Crystal	Space group	Case	Method	Result
tetragonal AgGa3As2Se2	P-4m2, no. 115	-	DFT (r2SCAN)	lattice thermal conductivity along the a axis at room temperature from the Boltzmann transport equation with r2SCAN 3.05 W/m-K; lattice thermal cond. κ_latt ∥ b (T = 300 K, r2SCAN, Boltzmann eq.) 3.05 W/m-K; lattice thermal conductivity along [001] at room temperature obtained by solving the BTE with r2SCAN force constants 0.98 W/m-K; mean free path above which phonons carry half of the heat at room temperature (Boltzmann transport, r²SCAN) 13.2 nm; isotope-pure κ_ph at room temperature, averaged over directions (BTE, r2SCAN) 2.39 W/m-K; proportion of heat-carrying phonon scattering due to four-phonon interactions in an r2SCAN BTE calculation at room temperature 22.3 %
trigonal ZrNb3In2C2	P3m1, no. 156	-	DFT (r2SCAN)	ρ_calc 7.91 g/cc; ΔE vs. competing phases 13 meV atom⁻¹; E_coh 6.23 eV atom⁻¹; total DOS at the Fermi energy 0.33 per eV per atom
orthorhombic Hf2NbAl	Cmcm, no. 63	(001) surface plane	DFT (r2SCAN)	surface formation energy 2.07 J/m²
orthorhombic SrMg2Zn4	Immm, no. 71	-	DFT (r2SCAN)	ρ_calc 4.52 g/cc; ΔE vs. competing phases 90 meV atom⁻¹; E_coh 1.70 eV atom⁻¹; total DOS at the Fermi energy 0.39 per eV per atom